Simulation summary

1. amorphous multicomponent oxide with In, Ga and Zn cations in a mole ratio of 5:1:6, Zn atom (bonded to 5 O; 3.38 Å from the defect) at interstitial H (charge -1; as H on metal; nearest metals Zn at 1.6 Å, In at 2.0 Å, In at 3.3 Å, In at 3.3 Å and Zn at 3.4 Å): DFT (r2SCAN) (remark: such values missed their lab check; a learned potential made the glass; usually not the lowest form at this charge) electric quadrupole interaction constant C_Q(⁶⁷Zn) -4.7 MHz, η (EFG) 0.61
2. zinc-blende gallium monoarsenide (F-43m, cubic), Pt<sub>i</sub> diffusion, path: the lowest for long-range travel, charge 0: hybrid DFT (HSE06) (remark: the same calculation in r2SCAN missed its lab check) lowest eigenvalue of the saddle-point elastic dipole tensor relative to the orientation-averaged ground state (positive for lattice expansion) -2.9 eV, intermediate principal value of the saddle-point elastic dipole tensor relative to the orientation-averaged ground state (positive = expansive) -0.3 eV, largest eigenvalue of ΔP<sub>ij</sub> = P<sub>ij</sub>(saddle) − ⟨P<sub>ij</sub>(ground state)⟩ averaged over orientations (positive for lattice expansion) 0.9 eV
3. C dangling bond (backed by three Si) with added H near the interface of nitrided SiO2 on 4H-SiC(11-20), 0.8 Å into the 4H-SiC from interface 1: HISS (remark: one site in one model; shallow levels aren't counted; a lower structure may be missing) charge state of lowest formation energy for E<sub>F</sub> from E<sub>v</sub> to E<sub>c</sub> of 4H-SiC 0.00 e
4. hydroxylated (101) face of α-cristobalite SiO<sub>2</sub> with 4.9 OH nm⁻² present as single silanols, band of the N-N stretch of NH2 bonded to N (one mode per cell) at the reacting site after the step O-MoCl4* + N2H4 → O-MoCl3(NHNH2)* + HCl (earlier: MoCl5 binds at O-H and loses Cl as HCl), cell area 1.6 nm²: DFT (PBEsol) (remark: the product may have lower forms) average length of the bonds undergoing the stretching vibration 1.335 Å
5. the gas-phase protolysis AlH(CH3)2 + CH3SH → Al(CH3S)(CH3)2 + H2: PBE0-D3(BJ)//ωB97X-D3(BJ) ΔH<sub>rxn</sub> at 298 K -101.3 kJ mol⁻¹
6. reaction SiH<sub>3</sub>Cl* → SiH<sub>2</sub>Cl* + H* on Si-terminated PtSi(011) (axes b < a < c) precovered with 17.7 Pt per nm², surface cell area 1.58 nm²: harmonic transition-state theory on r²SCAN+rVV10//rev-vdW-DF2 (remark: the same calculation in rev-vdW-DF2 missed its lab check on clean surfaces' barriers; an adsorbed state may be short-lived; the path may rise further; only an estimate, as no saddle converged; further bonds break past the saddle) common logarithm of the rate constant of the back reaction in s⁻¹ per site, at 300 °C and unit coverages 1.7
7. cobalt monoaluminide (Pm-3m, cubic), P bound to the Al vacancy, P coordinated by 8 Co and 6 Al, vacancy formation energy included, P referenced to P2 gas and removed Al to elemental Al: PBEsol on rescaled r²SCAN geometries (remark: not checked against measurements; run without spin, though r2SCAN would give the crystal moments) E<sub>sol</sub> (no ZPE) -0.63 eV, ΔE<sub>sol</sub> (with r2SCAN ZPE correction) -0.60 eV
8. NH<sub>3</sub> adsorbed on a (211) iridium surface already carrying 1.6 ethylcyclopentadienyl ligands per square nanometer, surface cell area 1.82 nm²: RPBE//rev-vdW-DF2 (remark: the same calculation in rev-vdW-DF2 missed its lab check on clean surfaces; the clean surface's cell may differ in width) shift in adsorption energy vs. the clean surface (positive if weaker) 0.38 eV
9. ordered Hf<sub>0.5</sub>Zr<sub>0.5</sub>O<sub>2</sub> (Pc, monoclinic), (N<sub>O</sub> + Sc<sub>Hf</sub>) complex, polar orthorhombic phase, Hf and Zr in alternate (001) planes, charge +3, at a 3-fold site of O, C1 symmetry, local vibrational mode: the 2nd highest of 2, an asymmetric O-N-O stretch: DFT (r2SCAN) (remark: its lab check passed, but had no case like this) harmonic frequency 918 cm⁻¹, harmonic frequency ω with nitrogen-15 substituted for the defect's nitrogen-14 atom 901 cm⁻¹
10. bixbyite diindium trioxide, (Al<sub>In</sub> + Ga<sub>In</sub>) complex, charge +1, spin 1/2, on the In site with 6 O at a mean 2.18 Å and the In site with 6 O at a mean 2.19 Å, about C1 symmetry, nucleus: O with 4 In at 2.12 to 2.27 Å, 2.71 Å from the atom with the most spin: r²SCAN on HSE06 geometries (remark: in a test radical the isotropic part was over 25% off the all-electron value) a<sub>iso</sub>(¹⁷O) -11.6 MHz, A<sub>dip</sub>(¹⁷O) (A∥ = A<sub>iso</sub> + 2A_dip) -14.1 MHz
11. amorphous In-Ga-O with In:Ga = 1:2, O atom (bonded to 1 In and 2 Ga; 3.09 Å from the defect) at an O vacancy with two H 3.5 and 4.1 Å away (charge 0; as two H on metals; the missing O was bonded to 1 In and 2 Ga; the metals nearest to the vacant site are Ga at 2.0 Å, In at 2.0 Å, Ga at 2.3 Å, In at 3.0 Å and In at 3.5 Å): LAK on r²SCAN geometries (remark: such values missed their lab check; a learned potential made the glass) electric quadrupole coupling constant C_Q of the O-17 nucleus 4.61 MHz
12. β-gallium sesquioxide, (Fe<sub>Ga</sub> + In<sub>Ga</sub>) complex, charge 0, spin 5/2, on the Ga site with 6 O at a mean 2.00 Å and the Ga site with 6 O at a mean 2.00 Å, about C1 symmetry, nucleus: Ga with 4 O at 1.82 to 1.85 Å, 3.35 Å from the atom with the most spin: DD-PBE0 on HSE06 geometries nuclear quadrupole coupling constant (NQCC) of gallium-69 12.9 MHz, Voronoi spin population of the atom 0.007 electrons
13. Zn/Ti co-substituted wurtzite AlN with cation-site fractions of 16.7% Zn and 16.7% Ti, (0001) film, equibiaxial strain -2%, one SQS realization (Al<sub>32</sub>Zn<sub>8</sub>Ti<sub>8</sub>N<sub>48</sub>), lowest unconstrained path found for polarization switching in 48 f.u.: r²SCAN+rVV10 (remark: not checked against measurements) polarization switching barrier 92.2 meV per formula unit
14. antiferrodistortive strontium titanium trioxide, (Al<sub>Ti</sub> + Nb<sub>Ti</sub>) complex, charge 0, atom: O with 1 Al at 1.92 Å, 1 Nb at 1.96 Å and 4 Sr at 2.74 to 2.82 Å, 1.9 Å from the defect: DFT (r2SCAN) ground-state Bader charge of O -1.41 e, shift in the QTAIM atomic charge of O from its value in the defect-free crystal -0.10 e
15. V_O defect in the interface region of HfO<sub>2</sub> on GaN(0001), 3.9 Å inside the a-HfO<sub>2</sub> layer, measured from interface 2 with the N-face (000-1) of GaN, site bonded to 4 Hf atoms: hybrid DFT (HSE06) (remark: one site in one model; shallow levels aren't counted; the defect moves or rebonds away from this site; a lower structure may be missing) q (E<sub>VBM</sub> ≤ E<sub>F</sub> ≤ E<sub>CBM</sub>, GaN) 2 e
16. amorphous Ga-Zn oxide (Ga:Zn = 5:1), Ga atom (bonded to 6 O; 3.50 Å from the defect) at an O vacancy holding one H (charge +1; as H on metal; the missing O was bonded to 3 Ga; nearest metals Ga at 1.7 Å, Ga at 2.3 Å, Ga at 2.5 Å, Ga at 2.9 Å and Ga at 3.3 Å): DFT (r2SCAN) (remark: not checked against measurements; a learned potential made the glass; without the cell's charged background, about 0.2 eV higher per unit of positive charge; with the core hole its sign may differ) Ga 1s binding energy shift without final-state effects, relative to the Ga average in the defect-free film -0.54 eV, defect-induced initial-state shift in the Ga 1s binding energy of the same atom 0.06 eV
17. one Se guest atom on free-standing monolayer 1H-MoS<sub>2</sub> in which one S of the top face is swapped for O, from-above landing site: r²SCAN+rVV10 (remark: within the noise) 2nd highest guest harmonic frequency in the rigid-sheet approximation 63 cm⁻¹, harmonic vib. freq. of the guest (3rd highest, fixed host) 56 cm⁻¹
18. wurtzite ZnO(0001) capacitor with short-circuited Cu(111) electrodes, 8-cation-layer monodomain film, abrupt interfaces, face-centered cubic copper strained to match, polarization pointing from the first layer to the last: r²SCAN+rVV10 (remark: not checked against measurements) local density of states at the Fermi energy in cation plane 1 0.013 per eV per cation, local density of states at the Fermi energy in cation plane 2 0.0028 per eV per cation, local density of states at the Fermi energy in cation plane 3 0.0011 per eV per cation, local density of states at the Fermi energy in cation plane 4 0.00048 per eV per cation, local density of states at the Fermi energy in cation plane 5 0.00034 per eV per cation, local density of states at the Fermi energy in cation plane 6 0.0014 per eV per cation
19. K atom occupying an W site in amorphous W<sub>64</sub>B<sub>20</sub>N<sub>16</sub>, site-averaged: DFT (r2SCAN) (remark: a learned potential made the glass) Bader charge on the K atom 0.54 e, Bader volume of K 12.4 Å³, magnetic moment on K 0 Bohr magnetons, shortest interatomic distance from K 2.38 Å
20. amorphous In-Ga-O with In:Ga = 2:1, Ga atom (bonded to 5 O; 3.35 Å from the defect) at an O vacancy (charge +2; the missing O was bonded to 3 In; nearest metals In at 2.3 Å, In at 2.6 Å, Ga at 2.9 Å, In at 3.3 Å and Ga at 3.4 Å): HSE06 on r²SCAN geometries (remark: such values missed their lab check; a learned potential made the glass; the sign means little, as η is near 1) nuclear quadrupole coupling constant C_Q of ⁷¹Ga -12.6 MHz
21. Hf<sub>0.5</sub>Zr<sub>0.5</sub>O<sub>2</sub>:Lu (Pca2₁, 6.25% cation-site substitution, 1.56% of O sites vacant for charge balance), uniform switching through the tetragonal structure, (111) film, ε<sub>biax</sub> = -2%, one quasirandom Hf<sub>15</sub>Zr<sub>15</sub>Lu<sub>2</sub>O<sub>63</sub> cell: HSE06 on r²SCAN+rVV10 geometries calculated band gap (at the transition state) 5.3 eV
22. a free-standing (0001) film of 6 cation layers cut from wurtzite (P63mc) GaN, 2×2 cell, with 2 × (OH⁻ added on the positive face and H⁺ added on the negative face) per 35 Å² cell: r²SCAN+rVV10 (remark: not checked against measurements; unsure, as the film's gap is nearly or fully closed in r2SCAN+rVV10; rough) triplet energy relative to the singlet 1.8 eV
23. amorphous In-Zn-O with In:Zn = 5:1, In atom (bonded to 5 O and 1 H; to 6 O without the defect; 2.40 Å from the defect) at interstitial H (charge -1; as H on metal; nearest metals In at 1.8 Å, In at 2.3 Å, In at 2.4 Å, In at 3.6 Å and In at 3.7 Å): DFT (r2SCAN) (remark: not checked against measurements; a learned potential made the glass; usually not the lowest form at this charge; includes a lasting rearrangement of the glass; without the cell's charged background, about 0.2 eV higher per unit of positive charge; with the core hole its sign may differ) In 1s binding energy shift without final-state effects, relative to the In average in the defect-free film 0.29 eV, defect-induced initial-state shift in the In 1s binding energy of the same atom 0.53 eV
24. H<sub>3</sub>O⁺-assisted cleavage of the Si–N bond of SiF<sub>3</sub>-NHSiH<sub>3</sub> (a Si3N4 model cluster) by H<sub>3</sub>PO<sub>4</sub> in water, 3 extra explicit H2O, [preassociated etchant] = 1 M, associative mechanism: ωB97M-V/SMD//B3LYP-D4 (remark: this method missed its lab check; in ωB97M-V/SMD it lies below a neighboring minimum, so is no barrier from that side) ΔG of TS1 for Si-O bond formation at 25 °C with respect to the separate reactants 33.2 kJ mol⁻¹
25. hexagonal La2O3 (P-3m1), Al on La's site next to a vacancy of O, charge 0, at a 4-fold site of O, C1 but nearly Cs symmetry, atom: the defect's Al, with 3 O as neighbours: DFT (r2SCAN) largest eigenvalue of the on-site force-constant matrix (all other atoms held fixed) 16.6 eV/Å², self-force constant along the middle principal axis with the rest of the lattice frozen 13.9 eV/Å², on-site force constant along the softest direction (all other atoms fixed) 11.4 eV/Å²
26. monoclinic hafnium(IV) oxide, (Sr<sub>Hf</sub> + V<sub>O</sub>) complex, at the O site with 3 Hf neighbors (average distance 2.08 Å), spin moment 1 μB in the -1 charge state and 0 μB in the -2 charge state: HSE06 + one-dimensional multiphonon theory (remark: other routes probably dominate; such values missed their lab check badly, and real capture can be far faster) σ<sub>n</sub> (direct multiphonon, 300 K, q = -1) 5.8e-19 cm², σ<sub>n</sub> (direct multiphonon, 150 K, q = -1) 1.7e-19 cm², σ<sub>n</sub> (direct multiphonon, 450 K, q = -1) 9.5e-19 cm², direct multiphonon rate coefficient for electron capture at room temperature into the defect with initial charge q = -1 5.4e-12 cm³/s, E<sub>σ</sub> for electron capture near 300 K, initial charge state q = -1 0.04 eV
27. elemental ruthenium (P6<sub>3</sub>/mmc, hexagonal), Si-F complex (substitutional Si and off-center substitutional F on two Ru sites), separated by 2.38 Å, their lattice sites by 2.65 Å, no host atom adjacent to both, 2 Ru around F, 96-site supercell: PBEsol on rescaled r²SCAN geometries (remark: the same calculation in r2SCAN missed its lab check on indium's pairs in Cu and Ag; may include binding to the vacancy beside F; the interaction reaches far, so further shells and periodic images may matter) binding energy (positive for attraction) 0.454 eV
28. N vacancy near the interface of Si<sub>3</sub>N<sub>4</sub> on polar Al<sub>0.25</sub>Ga<sub>0.75</sub>N surfaces, amorphous Si<sub>3</sub>N<sub>4</sub> on Al<sub>0.25</sub>Ga<sub>0.75</sub>N(0001) (metal polarity), interface 1, 1.5 Å into the Si<sub>3</sub>N<sub>4</sub>, site with 1 bonds to Ga and 2 to Si: hybrid DFT (HSE06) (remark: one site in one model; the defect moves or rebonds away from this site; this method missed its lab check) a<sub>iso</sub> (69Ga, atom with the most spin, q = 0) 1790.3 MHz
29. a-In-W-O (In:W = 5:1) containing an H_i defect, S6 (165-atom structural model): DFT (r2SCAN) (remark: a learned potential made the glass; not checked against measurements) mean O-site energy relative to the most stable form identified, over all O sites, +1 charge state 0.85 eV, energy scatter (1σ) over all O sites, charge +1 0.34 eV
30. β-Si<sub>3</sub>N<sub>4</sub>(0001) with NH<sub>2</sub> at 6.0 × 10¹⁴ cm⁻² and NH at 6.0 × 10¹⁴ cm⁻², reaction Ga-N-H* + SiH2Cl2 → Ga-N-SiH2Cl* + HCl (next cycle's ligand exchange; following N-H* + GaMe3 → N-GaMe2* + CH4 and then N-GaMe2* + NH3 → N-GaMe(NH2)* + CH4 and then N-GaMe(NH2)* + NH3 → N-Ga(NH2)2* + CH4; the grafted Ga is bonded to one N and one NH2 of the surface), 1.50 nm² supercell: r²SCAN+rVV10 newly formed Si–N bond distance in the final state 1.67 Å
31. amorphous multicomponent oxide with In, Ga and Zn cations in a mole ratio of 3:1:1, O atom (bonded to 3 In; 3.82 Å from the defect) at interstitial H (charge +1; as a hydroxyl; nearest metals Zn at 2.4 Å, In at 2.6 Å, In at 2.7 Å, In at 2.8 Å and In at 3.4 Å): DFT (r2SCAN) (remark: such values missed their lab check; a learned potential made the glass) electric quadrupole coupling constant C_Q of the O-17 nucleus 5.67 MHz, η (EFG) 0.17
32. amorphous In-Zn-O with In:Zn = 1:5, O atom (bonded to 4 Zn; 3.54 Å from the defect) (the higher in shift of 2 such) at interstitial H (charge +1; as a hydroxyl; nearest metals Zn at 2.3 Å, Zn at 2.3 Å, Zn at 2.6 Å, Zn at 2.6 Å and Zn at 2.7 Å): DFT (r2SCAN) (remark: not checked against measurements; a learned potential made the glass; without the cell's charged background, about 0.2 eV higher per unit of positive charge; with the core hole its sign may differ) O 1s binding energy shift without final-state effects, relative to the O average in the defect-free film 0.15 eV, defect-induced initial-state shift in the O 1s binding energy of the same atom -0.17 eV